| crystal | space group | case | functional | remark | result |
|---|---|---|---|---|---|
| AlN(10-10) fully covered with Al-OH and N-H groups (one OH per top Al, one H per top N) | - | surface O atom (bonded to H and Al, and to Ga of the adsorbate; donating an H bond to O; level with the adsorbate-free surface's top heavy atom) beside intact adsorbed GaMe3, coverage 1.08 × 10¹⁴ cm⁻² | r2SCAN on r2SCAN+rVV10 geometries | the surface is metastable, as it has a lower form | ground-state partial charge on O from Bader analysis -1.49 e; atoms-in-molecules (AIM) charge on O with the core vacancy present and its charge counted -0.90 e |
| ZrSi2 | Cmcm | C49 structure, axes c < a < b, in shear on (010) along [100], other stresses relaxed | r2SCAN | - | shear component of the Cauchy stress at an imposed shear strain of 18.6% 15.4 GPa; shear component of the Cauchy stress at an imposed shear strain of 19.2% 15.5 GPa; shear component of the Cauchy stress at an imposed shear strain of 19.7% 15.2 GPa; shear component of the Cauchy stress at an imposed shear strain of 20.1% 14.9 GPa; shear component of the Cauchy stress at an imposed shear strain of 21% 14.1 GPa |